Computed values

Ca2FeTaO6 (space group P21/m, monoclinic) by r2SCAN (remark: without scattering by spins) => r2SCAN-BTE κl ∥ a at 300 K 3.96 W/m-K, lattice thermal cond. κ_latt ∥ b (T = 300 K, r2SCAN, Boltzmann eq.) 4.68 W/m-K, κL,c(300 K) from DFT (r2SCAN) + phonon BTE 3.49 W/m-K, κL (avg., isotopically pure, 300 K, r2SCAN-BTE) 4.05 W/m-K, κL along the highest-κ direction at 300 K (r2SCAN, BTE) 4.68 W/m-K
AgZnInTe3 (space group Cm, monoclinic) by r2SCAN+rVV10 => crystallographic density Dx 5.88 g cm⁻³, signed distance to the hull of all other phases (positive above) 14 meV/atom, crystal binding energy relative to isolated atoms 2.88 eV/atom
NaFe2Mo2O8(OH)·H2O (space group Cm, monoclinic) by r2SCAN (remark: the magnetic order is undecided) => highest magnetic moment on any atom 3.41 μB, Js 0.00 T, energy of the lowest non-ferromagnetic order relative to the ferromagnetic state -1 meV per magnetic atom
NbSiO4 (space group I41/amd) by r2SCAN => highest magnetic moment on any atom 0.54 μB, Js 0.00 T, energy of the lowest non-ferromagnetic order relative to the ferromagnetic state -13 meV per magnetic atom
Fe5Co4 (space group I4/mmm, tetragonal), double counting: fixed, bands: r2scan, kelvin: 600 by r2SCAN+DMFT at 600 K with a fixed double counting, paramagnetic, with an assumed rate for phonons => DMFT resistivity at 600 K 81.2 micro-ohm cm, paramagnetic DMFT Seebeck coefficient at 600 K -6 μV K⁻¹
(100) pseudobrookite Sc2TiO5 surface by r2SCAN => surface formation energy 0.96 J m-2
HfO2 (space group Pbcn), (010) surface by r2SCAN => surface formation energy 1.50 J m-2
CaTe2O5 (space group P21/c, monoclinic) by r2SCAN => κL along the highest-κ direction at 300 K (r2SCAN, BTE) 1.84 W/m-K
In3O3(BO3) (space group Cm, monoclinic) by r2SCAN => computed smallest direct gap 2.15 eV
Ag2SnTeS2 (space group Imm2), (132) surface by r2SCAN => surface formation energy 0.32 J m-2
Nb3N2 (space group R-3c, rhombohedral) by rev-vdW-DF2 => E_f -1.14 eV/atom
(51-2) LaMg3Ga2 surface (space group C2/m, monoclinic) by r2SCAN => electron work function 3.74 eV